Computed values

Crystal  Symmetry  System  Method  Result
Pd₂GeSi  #26  (010) surface plane, 6.2-Å-thick slab  GGA-PBEsol  density of electronic states g(E) within roughly 0.2 eV on either side of the Fermi level 0.470 states/eV per atom
titanium  -  film, in (001) orientation,, roughly 12 Å in thickness, outermost Ti sites occupied by Fe  r²SCAN  density of electronic states g(E) within roughly 0.2 eV on either side of the Fermi level 1.431 states/eV per atom; spin polarisation of the electronic states near the Fermi level -48.74 %; largest local magnetic moment (spin contribution) 2.882 Bohr magnetons
SnGe  P63mc  -  r²SCAN  density of electronic states g(E) within roughly 0.2 eV on either side of the Fermi level 0.018 states/eV per atom
1T-titanium diselenide  #164  free-standing 2D crystal, 3L  rev-vdW-DF2  density of electronic states g(E) within roughly 0.2 eV on either side of the Fermi level 0.271 states/eV per atom